First-principles data

According to r²SCAN, Hf4GaC2Bi (P-6m2) has an ε2^inter(3 eV) of 11 and an ε2^inter(5 eV) of 11.
At the r²SCAN level, Hf5CuSn3 (No. 193) shows an ε2^inter(0.5 eV) of 67, an ε2^inter(0.75 eV) of 28, an ε2^inter(1 eV) of 20, an ε2^inter(1.25 eV) of 26, an ε2^inter(1.5 eV) of 19 and an ε2^inter(2 eV) of 15.
At the r²SCAN level, Zn7In6 (No. 166) shows an ε2^inter(0.5 eV) of 232, an ε2^inter(0.75 eV) of 111, an ε2^inter(1 eV) of 67, an ε2^inter(1.25 eV) of 46, an ε2^inter(1.5 eV) of 42 and an ε2^inter(2 eV) of 27.
At the r²SCAN level, MnNiPd2 (No. 123) shows an ε2^inter(3 eV) of 14 and an ε2^inter(5 eV) of 5.3.
At the r²SCAN level, MgPt5Te (No. 123) shows an ε2^inter(3 eV) of 14 and an ε2^inter(5 eV) of 5.6.
According to r²SCAN, Mg5AuGa4 (No. 123) has an ε2^inter(3 eV) of 11 and an ε2^inter(5 eV) of 1.6.
According to r²SCAN, Mg2Pt4Cu3 (No. 12) has an ε2^inter(3 eV) of 10 and an ε2^inter(5 eV) of 5.4.
At the r²SCAN level, HfNi7P2 (I4/mmm) shows an ε2^inter(3 eV) of 15 and an ε2^inter(5 eV) of 8.3.
According to r2SCAN+rVV10, Li2PdCl5 (Cmcm) has an ε2^inter(0.5 eV) of 0.14, an ε2^inter(0.75 eV) of 0.51, an ε2^inter(1 eV) of 0.56, an ε2^inter(1.25 eV) of 0.55, an ε2^inter(1.5 eV) of 0.75 and an ε2^inter(2 eV) of 2.2.
According to r²SCAN, MoPt2GeSi2 (No. 26) has an ε2^inter(0.5 eV) of 20, an ε2^inter(0.75 eV) of 9.6, an ε2^inter(1 eV) of 8.4, an ε2^inter(1.25 eV) of 11, an ε2^inter(1.5 eV) of 16 and an ε2^inter(2 eV) of 18.
According to r²SCAN, Sc6CuAs2 (No. 189) has an ε2^inter(3 eV) of 9.5 and an ε2^inter(5 eV) of 7.5.
According to r²SCAN, La3Ga4Ge4 (No. 10) has an ε2^inter(0.5 eV) of 28, an ε2^inter(0.75 eV) of 26, an ε2^inter(1 eV) of 23, an ε2^inter(1.25 eV) of 22, an ε2^inter(1.5 eV) of 22 and an ε2^inter(2 eV) of 21.
At the r²SCAN level, Sr2Pd4SnSi3 (P-4m2) shows an ε2^inter(3 eV) of 3.8 and an ε2^inter(5 eV) of 6.9.
According to r²SCAN, Ca2YMg3 (No. 123) has an ε2^inter(0.5 eV) of 53, an ε2^inter(0.75 eV) of 29, an ε2^inter(1 eV) of 19, an ε2^inter(1.25 eV) of 13, an ε2^inter(1.5 eV) of 12 and an ε2^inter(2 eV) of 10.
According to r²SCAN, FeNiP6 (C2/m) has an ε2^inter(0.5 eV) of 3.7, an ε2^inter(0.75 eV) of 2.3, an ε2^inter(1 eV) of 2.9, an ε2^inter(1.25 eV) of 5.9, an ε2^inter(1.5 eV) of 8.2 and an ε2^inter(2 eV) of 16.
At the r²SCAN level, Pd5AlSi (No. 123) shows an ε2^inter(0.5 eV) of 33, an ε2^inter(0.75 eV) of 20, an ε2^inter(1 eV) of 24, an ε2^inter(1.25 eV) of 37, an ε2^inter(1.5 eV) of 25 and an ε2^inter(2 eV) of 28.
According to r²SCAN, ScRhIn (No. 62) has an ε2^inter(3 eV) of 16 and an ε2^inter(5 eV) of 7.4.
According to r²SCAN, Ca4InSi (C2/c) has an ε2^inter(3 eV) of 6.1 and an ε2^inter(5 eV) of 4.4.
At the r²SCAN level, Mg2Pd6B (Fm-3m) shows an ε2^inter(3 eV) of 8.5 and an ε2^inter(5 eV) of 4.9.
At the r2SCAN+rVV10 level, Sr2Y3Te6 (No. 12) shows an ε2^inter(3 eV) of 8.1 and an ε2^inter(5 eV) of 9.2.
According to r²SCAN, Zr2ZnGa (No. 11) has an ε2^inter(0.5 eV) of 38, an ε2^inter(0.75 eV) of 26, an ε2^inter(1 eV) of 20, an ε2^inter(1.25 eV) of 18, an ε2^inter(1.5 eV) of 14 and an ε2^inter(2 eV) of 13.
At the r²SCAN level, Sc4AuGeO (No. 63) shows an ε2^inter(0.5 eV) of 20, an ε2^inter(0.75 eV) of 40, an ε2^inter(1 eV) of 38, an ε2^inter(1.25 eV) of 27, an ε2^inter(1.5 eV) of 18 and an ε2^inter(2 eV) of 15.
At the r²SCAN level, ScMg5Ag4 (No. 123) shows an ε2^inter(0.5 eV) of 99, an ε2^inter(0.75 eV) of 45, an ε2^inter(1 eV) of 24, an ε2^inter(1.25 eV) of 21, an ε2^inter(1.5 eV) of 18 and an ε2^inter(2 eV) of 15.
At the r²SCAN level, Pd2PtAu6 (No. 12) shows an ε2^inter(3 eV) of 9.3 and an ε2^inter(5 eV) of 5.6.
According to r2SCAN+rVV10, CaLa2YAs4 (No. 10) has an ε2^inter(3 eV) of 4.9 and an ε2^inter(5 eV) of 8.3.
According to r²SCAN, Zr5Fe4Ag (No. 123) has an ε2^inter(3 eV) of 17 and an ε2^inter(5 eV) of 9.9.
According to r²SCAN, ordered Mg0.4Zn0.6 (No. 64) has an ε2^inter(0.5 eV) of 86, an ε2^inter(0.75 eV) of 75, an ε2^inter(1 eV) of 62, an ε2^inter(1.25 eV) of 59, an ε2^inter(1.5 eV) of 45 and an ε2^inter(2 eV) of 31.
According to r²SCAN, protactinium carbide (No. 225) has an ε2^inter(3 eV) of 9.5 and an ε2^inter(5 eV) of 9.9.
According to r²SCAN, ZrTiCSe (No. 164) has an ε2^inter(0.5 eV) of 51, an ε2^inter(0.75 eV) of 42, an ε2^inter(1 eV) of 34, an ε2^inter(1.25 eV) of 28, an ε2^inter(1.5 eV) of 18 and an ε2^inter(2 eV) of 12.
According to r²SCAN, AgZnIn3 (P21/m) has an ε2^inter(3 eV) of 6.2 and an ε2^inter(5 eV) of 1.7.
According to r²SCAN, Fe2Zn3 (No. 139) has an ε2^inter(0.5 eV) of 50, an ε2^inter(0.75 eV) of 49, an ε2^inter(1 eV) of 35, an ε2^inter(1.25 eV) of 20, an ε2^inter(1.5 eV) of 15 and an ε2^inter(2 eV) of 15.
At the r²SCAN level, Ca6AgZn5 (No. 65) shows an ε2^inter(0.5 eV) of 49, an ε2^inter(0.75 eV) of 15, an ε2^inter(1 eV) of 7.3, an ε2^inter(1.25 eV) of 4.7, an ε2^inter(1.5 eV) of 3.8 and an ε2^inter(2 eV) of 5.8.